LAK on r²SCAN geometries predicts that R3m InGaZnO4 with 11.1% of the Ga atoms replaced by V (1.4×10²¹ cm⁻³) (Ga and Zn on separate crystal planes, periodically arranged neutral dopants, cell fixed to the undoped r2SCAN one, site point group m, spin-orbit interaction omitted) (remark: not checked against measurements; another form is close in energy, and other methods may prefer it) has a calculated mean energy of the majority-spin impurity band in the gap (above the valence band edge) of 1.84 eV, a calculated bottom of the majority-spin impurity band in the gap (above the valence band edge) of 1.82 eV, a calculated top of the majority-spin impurity band in the gap (above the valence band edge) of 1.85 eV, a filling of the majority-spin impurity band in the gap of 100 %, a share on V of the majority-spin impurity band in the gap of 81 % and a share on V's neighbors of the majority-spin impurity band in the gap of 12 %.

TASK on r²SCAN geometries predicts that Zn2SnO4 (P4122) with Mo replacing 12.5% of the Zn atoms, i.e. 3.1×10²¹ Mo atoms per cm³ (charge-neutral periodic doping, site bonded to 6 oxygen atoms, cell fixed to the undoped r2SCAN lattice, no spin-orbit interaction) (remark: not checked against measurements; the valence band edge is ill-defined) has a calculated mean energy of the majority-spin impurity band in the gap (above the valence band edge) of 1.85 eV, a calculated bottom of the majority-spin impurity band in the gap (above the valence band edge) of 1.45 eV, a calculated top of the majority-spin impurity band in the gap (above the valence band edge) of 2.06 eV, a filling of the majority-spin impurity band in the gap of 100 %, a share on Mo of the majority-spin impurity band in the gap of 78 % and a share on Mo's neighbors of the majority-spin impurity band in the gap of 14 %.

TASK on r²SCAN geometries gives 4H-SiC (P63mc) doped with oxygen to 1.3×10²¹ cm⁻³ (2.78% of the silicon sites) (supercell with periodic neutral dopants, hexagonal site, 4 nearest-neighbour C, lattice vectors of the undoped host (r2SCAN), site symmetry m, scalar-relativistic (no SOC)) (remark: not checked against measurements; another form is close in energy, and other methods may prefer it) a calculated mean energy of the majority-spin impurity band in the gap (above the valence band edge) of 0.50 eV, a calculated bottom of the majority-spin impurity band in the gap (above the valence band edge) of 0.30 eV, a calculated top of the majority-spin impurity band in the gap (above the valence band edge) of 0.77 eV, a filling of the majority-spin impurity band in the gap of 100 %, a share on O of the majority-spin impurity band in the gap of 20 % and a share on O's neighbors of the majority-spin impurity band in the gap of 45 %.

LAK on r²SCAN geometries predicts that AlAs (space group F-43m) doped with 6.8×10²⁰ cm⁻³ C occupying 3.12% of the Al sublattice (non-SOC calculation, ordered array of neutral impurities, host at its undoped r2SCAN lattice constants) (remark: not checked against measurements) has a calculated mean energy of the majority-spin impurity band in the gap (above the valence band edge) of 1.29 eV, a calculated bottom of the majority-spin impurity band in the gap (above the valence band edge) of 0.95 eV, a calculated top of the majority-spin impurity band in the gap (above the valence band edge) of 1.38 eV, a filling of the majority-spin impurity band in the gap of 97 %, a share on C of the majority-spin impurity band in the gap of 23 % and a share on C's neighbors of the majority-spin impurity band in the gap of 42 %.

TASK on r²SCAN geometries gives niobium-doped Ga2O3 in the α (R-3c) phase (Nb on 6.25% of Ga sites, 2.6×10²¹ Nb atoms per cm³) (non-SOC calculation, ordered array of neutral impurities, host at its undoped r2SCAN lattice constants) (remark: not checked against measurements) a calculated mean energy of the majority-spin impurity band in the gap (above the valence band edge) of 4.50 eV, a calculated bottom of the majority-spin impurity band in the gap (above the valence band edge) of 4.46 eV, a calculated top of the majority-spin impurity band in the gap (above the valence band edge) of 4.54 eV, a filling of the majority-spin impurity band in the gap of 100 %, a share on Nb of the majority-spin impurity band in the gap of 80 % and a share on Nb's neighbors of the majority-spin impurity band in the gap of 10 %.

r²SCAN gives AlP (space group F-43m) doped with 3.8×10²⁰ cm⁻³ Ge occupying 1.56% of the P sublattice (ordered doping, neutral 3m-symmetry centers, lattice parameters constrained to undoped r2SCAN values, excluding spin-orbit coupling) (remark: not checked against measurements; another form is close in energy, and other methods may prefer it; the valence band edge is ill-defined) a calculated mean energy of the majority-spin impurity band in the gap (above the valence band edge) of 0.15 eV, a calculated bottom of the majority-spin impurity band in the gap (above the valence band edge) of 0.09 eV, a calculated top of the majority-spin impurity band in the gap (above the valence band edge) of 0.22 eV, a filling of the majority-spin impurity band in the gap of 100 %, a share on Ge of the majority-spin impurity band in the gap of 22 % and a share on Ge's neighbors of the majority-spin impurity band in the gap of 11 %.

LAK on r²SCAN+rVV10 geometries predicts that 2H-WS2:F (P63/mmc, [F] = 3.7×10²⁰ cm⁻³, 1% of S sites) (bulk layered, fixed cell of the undoped crystal (r2SCAN+rVV10), periodic neutral dopants, mirror-only m site, SOC excluded) (remark: not checked against measurements; another form is close in energy, and other methods may prefer it) has a calculated mean energy of the majority-spin impurity band in the gap (above the valence band edge) of 0.14 eV, a calculated bottom of the majority-spin impurity band in the gap (above the valence band edge) of 0.14 eV, a calculated top of the majority-spin impurity band in the gap (above the valence band edge) of 0.15 eV, a filling of the majority-spin impurity band in the gap of 100 %, a share on F of the majority-spin impurity band in the gap of 6 % and a share on F's neighbors of the majority-spin impurity band in the gap of 61 %.

HSE06 on r²SCAN geometries predicts that 4H-SiC (P63mc) doped with cadmium to 1.3×10²¹ cm⁻³ (2.78% of the silicon sites) (neutral dopant in a periodic supercell, hexagonal site with 4 C neighbors, undoped r2SCAN lattice parameters, 3m site symmetry, without SOC) (remark: not checked against measurements; another form is close in energy, and other methods may prefer it; the valence band edge is ill-defined) has a calculated mean energy of the majority-spin impurity band in the gap (above the valence band edge) of 0.19 eV, a calculated bottom of the majority-spin impurity band in the gap (above the valence band edge) of 0.15 eV, a calculated top of the majority-spin impurity band in the gap (above the valence band edge) of 0.31 eV, a filling of the majority-spin impurity band in the gap of 100 %, a share on Cd of the majority-spin impurity band in the gap of 14 % and a share on Cd's neighbors of the majority-spin impurity band in the gap of 36 %.

TASK on r²SCAN geometries gives monoclinic β-Ga2O3 (C2/m) with 4.17% of the Ga atoms replaced by Pb (1.6×10²¹ cm⁻³) (neutral dopants periodically arranged on C_s sites with 6-fold oxygen coordination, undoped lattice constants from r2SCAN, SOC omitted) (remark: not checked against measurements; another form is close in energy, and other methods may prefer it) a calculated mean energy of the majority-spin impurity band in the gap (above the valence band edge) of 2.51 eV, a calculated bottom of the majority-spin impurity band in the gap (above the valence band edge) of 2.26 eV, a calculated top of the majority-spin impurity band in the gap (above the valence band edge) of 2.58 eV, a filling of the majority-spin impurity band in the gap of 100 %, a share on Pb of the majority-spin impurity band in the gap of 39 % and a share on Pb's neighbors of the majority-spin impurity band in the gap of 50 %.

HSE06 on r²SCAN geometries gives Ga-doped diamond (Fd-3m) with [Ga] = 2.8×10²¹ cm⁻³ (1.56 at.% on C sites) (non-SOC calculation, ordered array of neutral impurities, host at its undoped r2SCAN lattice constants) (remark: not checked against measurements; its carriers are neither clearly free nor bound; the valence band edge is ill-defined) a calculated mean energy of the majority-spin impurity band in the gap (above the valence band edge) of 0.20 eV, a calculated bottom of the majority-spin impurity band in the gap (above the valence band edge) of -0.18 eV, a calculated top of the majority-spin impurity band in the gap (above the valence band edge) of 0.60 eV, a filling of the majority-spin impurity band in the gap of 96 %, a share on Ga of the majority-spin impurity band in the gap of 18 % and a share on Ga's neighbors of the majority-spin impurity band in the gap of 27 %.

TASK on r²SCAN geometries gives InGaZnO4 (R3m) doped with tungsten to 4.9×10²⁰ atoms/cm³ (4% of the zinc sites) (Ga and Zn on distinct layers, neutral supercell dopants, host r2SCAN lattice constants, 3m site symmetry, SOC neglected) (remark: not checked against measurements) a calculated mean energy of the majority-spin impurity band in the gap (above the valence band edge) of 2.12 eV, a calculated bottom of the majority-spin impurity band in the gap (above the valence band edge) of 2.11 eV, a calculated top of the majority-spin impurity band in the gap (above the valence band edge) of 2.12 eV, a filling of the majority-spin impurity band in the gap of 100 %, a share on W of the majority-spin impurity band in the gap of 71 % and a share on W's neighbors of the majority-spin impurity band in the gap of 18 %.

LAK on r²SCAN geometries predicts that bulk AlN (P63mc) in which sulfur occupies 6.25% of the nitrogen positions (impurity density 3.0×10²¹ cm⁻³) (non-SOC calculation, ordered array of neutral impurities, host at its undoped r2SCAN lattice constants) (remark: not checked against measurements) has a calculated mean energy of the majority-spin impurity band in the gap (above the valence band edge) of 3.32 eV, a calculated bottom of the majority-spin impurity band in the gap (above the valence band edge) of 2.79 eV, a calculated top of the majority-spin impurity band in the gap (above the valence band edge) of 3.59 eV, a filling of the majority-spin impurity band in the gap of 100 %, a share on S of the majority-spin impurity band in the gap of 1 % and a share on S's neighbors of the majority-spin impurity band in the gap of 38 %.

TASK on r²SCAN geometries gives Zn2SnO4 (P4122) with W replacing 12.5% of the Zn atoms, i.e. 3.1×10²¹ W atoms per cm³ (neutral dopant in a periodic supercell, site coordinated by 6 O, undoped r2SCAN lattice parameters, site symmetry 2, without SOC) (remark: not checked against measurements; the valence band edge is ill-defined) a calculated mean energy of the majority-spin impurity band in the gap (above the valence band edge) of 2.38 eV, a calculated bottom of the majority-spin impurity band in the gap (above the valence band edge) of 2.13 eV, a calculated top of the majority-spin impurity band in the gap (above the valence band edge) of 2.56 eV, a filling of the majority-spin impurity band in the gap of 100 %, a share on W of the majority-spin impurity band in the gap of 78 % and a share on W's neighbors of the majority-spin impurity band in the gap of 11 %.

r²SCAN predicts that AlP (space group F-43m) doped with 7.6×10²⁰ cm⁻³ O occupying 3.12% of the P sublattice (ordered doping, neutral 3m-symmetry centers, lattice parameters constrained to undoped r2SCAN values, excluding spin-orbit coupling) (remark: not checked against measurements) has a calculated mean energy of the majority-spin impurity band in the gap (above the valence band edge) of 1.34 eV, a calculated bottom of the majority-spin impurity band in the gap (above the valence band edge) of 1.13 eV, a calculated top of the majority-spin impurity band in the gap (above the valence band edge) of 1.41 eV, a filling of the majority-spin impurity band in the gap of 100 %, a share on O of the majority-spin impurity band in the gap of 13 % and a share on O's neighbors of the majority-spin impurity band in the gap of 35 %.